Calculated properties

suspended 6-cation-layer-thick TiO₂ membrane cut parallel to the (101) plane of anatase (I41/amd), 2×1, no adsorbates, 2 Y_Ti + 1 V_O / 39 Å², dopants mid-film
functional: r²SCAN+rVV10
remark: not checked against measurements
ECN_av(Y): 5.55
average length of the bonds formed by yttrium: 2.247 angstrom
average Bader charge on the yttrium atoms: 2.26 e
shortest Y–Y distance: 3.47 angstrom
d_min(Y–V_O): 0.94 angstrom
mean change of the bond vectors well away from the dopants: 0.06 angstrom